Calculated properties

Compound & System & Theory & Remark & Mo 3d5/2 core-electron binding energy (CEBE) from E_F on a scale anchored to one measured line [eV] & Molybdenum 3d5/2 core-electron binding energy shift (ΔCEBE) from the same level in the substrate [eV] \\
\hline
clean Mo(110) & surface Mo atom (bonded to H and 10 Mo; level with the adsorbate-free surface's top heavy atom; one of 4 alike) beside the adsorbed product of the step SiH3* → SiH2* + H* (earlier: SiH4 dissociates at its bond to H), areal coverage of 0.89 per square nanometer & RPBE ΔSCF on r2SCAN+rVV10 geometries & its lab check passed, but had no case like this; the product may have lower forms & 227.71 & -0.18 \\